Computed values

Calculations on the V_Ni–Ar complex in Ni2Si (space group Pnma) (most stable of the nonequivalent Ni vacancy sites) with r2SCAN+rVV10 on rescaled r2SCAN geometries (remark: not checked against measurements; the whole cell distorts with the interstitial, so it may depend much on the cell's size; the small cell strains the interstitial, raising its energy; includes the vacancy's move to another kind of site) yield a common logarithm of the vacancy content per matrix atom that puts half of the Ar in Ar–vacancy complexes at 100 °C of -43.7, a common logarithm of the vacancy content per matrix atom that puts half of the Ar in Ar–vacancy complexes at 400 °C of -24.2 and a common logarithm of the vacancy content per matrix atom that puts half of the Ar in Ar–vacancy complexes at 800 °C of -15.2.